DFT results

compound & space group & theory & shear modulus [GPa] & E [GPa] \\
\hline
Y$_2$O$_2$(SO$_4$) & C2/c, #15 & r²SCAN & 52 & 139 \\
InGaN$_2$ & Pna2$_1$, #33 & r2SCAN+rVV10 & 79 & 206 \\
RhIrGe$_2$ & Pmn2$_1$, #31 & DFT-LDA & 65 & 175 \\
AlB2-type ThAl$_2$ & - & r²SCAN & 64 & 156 \\
CaLa$_3$Co$_4$Al$_8$ & Cmcm, #63 & r²SCAN & 44 & 110 \\
TiNb$_3$S$_6$ & P6$_3$22, #182 & r2SCAN+rVV10 & 73 & 176 \\
Nb$_3$Al$_2$C & P4$_1$32, #213 & r2SCAN+rVV10 & 126 & 313 \\
LiPd$_2$Al$_3$ & P$\bar{3}$m1, #164 & r²SCAN & 65 & 167 \\
Mg$_5$Ag$_4$Ga$_2$ & Pbam, #55 & r²SCAN & 29 & 77 \\
Sr2CoTaO6 & Fm-3m & r²SCAN & 120 & 298 \\
Sr$_5$LaV$_2$O$_7$N$_3$ & P2$_1$, #4 & r²SCAN & 50 & 122 \\
CuAl2-type FeSn$_2$ & - & r²SCAN & 61 & 147 \\